r²SCAN run on a-Hf33.33O66.67 (at.%), sulfur on the hafnium site, average over sites (remark: the same calculation in HSE06 failed its lab check; a learned potential made the glass) finished: transition level above valence band (+2/+1) = 2.85 eV, transition level above valence band (+1/0) = 0.50 eV, transition level above valence band (0/-1) = 3.15 eV, transition level above valence band (+2/0) = 1.68 eV